First-principles data

compound	symmetry	case	theory	remark	result
hexagonal La$_2$O$_3$, clean (0001) surface	-	ordered monolayer of the thiol C12H26S (R-SH → RS* + H*, R = dodecyl, H* on a surface anion), coverage 2.99 molecules nm⁻², 2 per surface cell	rev-vdW-DF2	includes a rearrangement of the surface	n(gauche) for the tail bonds 0 per cell; mean number of adsorbate–substrate bonds 2.5 per molecule; mean bonding distance between sulfur in the molecule and lanthanum in the surface 3.07 Å
reconstructed bare m-HfO$_2$ (001), with O swapped for 2 Br at 0.9 nm⁻²	-	recoil ejection of HfBr from the surface, kick along the outward normal to the group HfBr as a whole with ligands that it shared with its neighbours, which has 4 Hf-O and 1 Hf-Br bonds to the surface and whose Hf lies 1.93 Å below the highest atom, 1.06 nm² cell at 0 K, one trajectory after a recoil of 22.05 eV, the departing fragment being the kicked atoms with any ligands that hung on them, less any that have broken away	r2SCAN molecular dynamics	-	m$_{sph}$ of the departing fragment at t = 118.91 fs 0.00 μ_B; m$_{sph}$ of the departing fragment at t = 142.34 fs 0.00 μ_B; m$_{sph}$ of the departing fragment at t = 175.34 fs 0.00 μ_B; m$_{sph}$ of the departing fragment at t = 211.34 fs 0.00 μ_B; m$_{sph}$ of the departing fragment at t = 250.34 fs 0.03 μ_B
non-crystalline In-Ga oxide of metal composition In:Ga = 1:2	-	Ga atom (bonded to 4 O and 1 H; to 5 O without the defect; 1.74 Å from the defect) at an O vacancy holding one H (charge +1; as H on metal; the missing O was bonded to 3 Ga; nearest metals Ga at 1.7 Å, Ga at 1.9 Å, Ga at 2.2 Å, In at 3.2 Å and Ga at 3.7 Å)	r2SCAN	not checked against measurements; a learned potential made the glass; includes a lasting rearrangement of the glass; without the cell's charged background, about 0.2 eV higher per unit of positive charge; with the core hole its sign may differ	Ga 1s XPS binding energy shift (initial-state approximation) referenced to the mean of all Ga sites in the defect-free film 0.64 eV; initial-state Ga 1s core-level binding energy shift relative to the same atom in the defect-free structure 0.55 eV
the aqueous cleavage of the Zr-O bond of Zr(OH)3-OZr(OH)3 (a cluster model of ZrO2) by two HF	-	3 further explicit waters, etchant at 1 mol/L, its parts already together, an alternative to the lowest path found, a path on which the metal first binds the new group	r2SCAN-D4/SMD//B3LYP-D4	this method missed its lab check; the metal has fewer neighbors than in many solids, so may react far more easily than its film; the metal may hold too few waters; ωB97M-V's barriers on metals are below measured ones; forms with a further bridge, which can be much lower, were left out	Gibbs energy of activation at 25 °C taken as the largest increase from the reactants or any preceding minimum 45.8 kJ mol⁻¹
2H-MoSe$_2$	-	substitutional Ir impurity at the Mo site ($\mathrm{Ir_{Mo}}$), atoms exchanged with reservoirs of the pure elements	HSE06	a hybrid suits this metal reservoir poorly; not checked against measurements	defect formation energy of the +1 charge state for E$_F$ at the valence band edge 2.60 eV
clean NiAl(110) surface	-	Cl atom (bonded to W, and to Ni of the surface) of intact adsorbed WCl6, 1.08 nm⁻² coverage	PBEsol ΔSCF on r2SCAN+rVV10 geometries	its lab check passed, but had no case like this; partly dissociated, with a bond stretched by over 18%; may be in another magnetic state; at best metastable, as a reacted form is lower	BE(Cl 2p3/2) relative to the Fermi edge with single-line experimental calibration 198.97 eV
non-crystalline Ga-Zn oxide of metal composition Ga:Zn = 1:5	-	Zn atom (bonded to 5 O; 3.42 Å from the defect) at interstitial H (charge +1; as a hydroxyl; nearest metals Zn at 2.5 Å, Zn at 2.5 Å, Zn at 2.6 Å, Zn at 2.8 Å and Zn at 2.9 Å)	HSE06 on r2SCAN geometries	such values missed their lab check; a learned potential made the glass; includes a lasting rearrangement of the glass; the sign means little, as η is near 1	nuclear quadrupole coupling constant C_Q of ⁶⁷Zn -24.9 MHz
NiSi$_2$	Fm$\bar{3}$m	O bound to the Ni vacancy, O adjacent to 2 Si	PBEsol on rescaled r2SCAN geometries	not checked against measurements	E$_b$ of interstitial O to the vacancy (no ZPE, E$_b$ > 0 for attraction) 1.03 eV; E$_b$(O–vacancy) for interstitial O (positive = bound, incl. r²SCAN ZPE) 1.04 eV